First-principles data

Within DFT (PBEsol), MgZrO3 (space group Imma) is found to have a wavenumber of the lowest-lying optical phonon at the Brillouin zone centre (negative if imaginary) of -51.67 cm^-1.
lead tin sulfide (Pb3SnS4) (space group #166) (under biaxial strain of -1.2% in the (0001) plane) was studied in DFT-LDA, where its wavenumber of the lowest-lying optical phonon at the Brillouin zone centre (negative if imaginary) equals 39.81 cm^-1.
Mg2 Ra1 S2 Se1 (space group #71) was studied in PET-MAD-S 1.6 (machine-learned potential), where its wavenumber of the lowest-lying optical phonon at the Brillouin zone centre (negative if imaginary) equals 55.75 cm^-1.
Within DFT (PBEsol), Cu1 In1 S1 Se1 (space group #24) (-2.25% axial strain along [001] at fixed cross-section) is found to have a wavenumber of the lowest-lying optical phonon at the Brillouin zone centre (negative if imaginary) of 57.72 cm^-1.